Simulation summary

| Formula | Case | Method | Remark | Penetration of the Fermi level into the conduction band [eV] |
|---|---|---|---|---|
| F-43m GaSb with [Se_Sb] = 1.1×10²¹ cm⁻³ (6.25% of Sb sites) | neutral dopants in a periodic supercell, lattice constants fixed at the undoped r2SCAN+rVV10 values, without SOC | TASK on r2SCAN geometries | not checked against measurements; the band is ill-defined at some k-points; the Fermi level is uncertain; the sampled k-points may miss some valleys | 0.779 |